Simulation summary

Q: What does PET-MAD (a learned potential) give for chemisorbed O on 1 ML of Al on Mo-covered V(110)?
A: The O adatom adsorption energy (1/4 ML) is -5.12 eV, the E_ads(O) from 1/4 to 1/2 ML is -4.96 eV, the incremental adsorption energy of O from 1/2 to 1 ML coverage is -5.82 eV and the ν⊥(O) at 1/4 ML is 409 cm⁻¹.

Task: estimate the HSE06 (VASP, unrelaxed) result for a-Ti0.50Si0.50/Si interface model 14 with Sb_Si in plane 3 (site 4, 4 Si in the first shell).
Answer: segregation energy E_seg from the bulk -0.672 eV and ΔSBH for electrons -0.408 eV

Task: estimate the PET-MAD (a learned potential) result for surface oxygen on a monolayer Pd film on Ru(0001) after 1 × 10⁻⁶ Torr·s of O2 at 450 K.
Answer: differential O adsorption energy at the final coverage -1.71 eV and average adsorption energy per O atom -1.78 eV

Q: What does r²SCAN (VASP, relaxed) give for the As dopant occupying Si site 1 in layer 5 of an amorphous Ti0.50(Si,Ge)0.50 contact to Si0.5Ge0.5 (3 Ge and 1 Si nearest neighbors, sample 13)?
A: The segregation energy E_seg from the bulk is -0.543 eV, the ΔSBH for electrons is -0.835 eV and the change in volume relative to the undoped structure is 4.36 Å³.